Computed values

Crystal, Case, Method, Remark, Oxygen-17 quadrupolar coupling C_Q [MHz]
InGaZnO₄ in a low-density amorphous state at 4.75 g/cm³, "O atom (bonded to 1 In and 2 Ga; 3.30 Å from the defect) at an O vacancy (charge +2; the missing O was bonded to 3 In and 1 Ga; nearest metals In at 2.0 Å, Ga at 2.2 Å, In at 2.4 Å, In at 2.8 Å and Zn at 3.5 Å)", LAK on r2SCAN geometries, such values missed their lab check; a learned potential made the glass, 4.19